Calculated properties

CsK2HgF6 [P21/c] was studied in r²SCAN, where its formation energy equals -2.32 eV/atom.